Simulation summary

4H-SiC (space group P63mc), O replacing C paired with N replacing C, 4H polytype, charge 0, spin 1/2, on the hexagonal site of C and the quasi-cubic site of C, about Cs symmetry, nucleus: C with 4 Si at 1.87 Å, 1.87 Å from the atom with the most spin, mean of 2 alike; DD-PBE0 on HSE06 geometries (remark: this charge is never the stable one); A_iso(¹³C) 13.2 MHz; ¹³C anisotropic hyperfine parameter b (A∥ = a + 2b) 3.05 MHz; N↑ − N↓ in the atom's Voronoi cell 0.037 electrons